Calculated properties

BeGeW2Te6 (space group P1) was studied in r2SCAN+rVV10, where its formation energy equals -0.13 eV per atom.